bare (100)-oriented silicon surface with asymmetric dimers in a primitive (2×2) pattern, Cl atom (bonded to Si of the surface) of the adsorbed product of the step MoO2Cl2 → MoO2Cl* + Cl*, coverage 0.85 per nm² / r2SCAN on r2SCAN+rVV10 geometries (remark: the product may have lower forms) / Cl Bader charge (ground state): -0.76 e